Computed values

BeZnTeS in Cm
functional: HSE06
theoretical Eg: 2.4 eV

FeCo5Al6(010) surface in #65, 12.0 Å film
functional: PBEsol
γ_surf: 2.6 J/m2